Simulation summary

formula  space group  theory  remark  mixing enthalpy with respect to Amm2 Li2TaNbO6 and Amm2 Na2TaNbO6 [meV per atom]
NaLi3Ta2Nb2O12  Cm  WC  doubtful: it includes the strain energy of another functional's geometry  4.557